Computed values

When the recoil ejection of F from the surface of F-modified Mo(100) (7.6 F nm⁻² added to the bare surface) (kick along the outward normal to the F atom, which has 2 F-Mo bonds to the surface and lies 0.01 Å below the highest atom, 0.79 nm² cell at 0 K) is calculated with r2SCAN molecular dynamics (remark: this method missed its lab check on differences between elements' cohesive energies; the fragment may still share charge with the slab where its flight was stopped; from the kinematics of one elastic head-on hit from behind, so not a sputtering threshold), the minimum He ion energy to give the threshold recoil is 10.1 eV, the minimum Ne ion energy to give the threshold recoil is 5.82 eV, the minimum Ar ion energy to give the threshold recoil is 6.65 eV, the minimum Kr ion energy to give the threshold recoil is 9.64 eV, the minimum Xe ion energy to give the threshold recoil is 13.2 eV and the minimum electron energy to give the threshold recoil is 48.1 keV.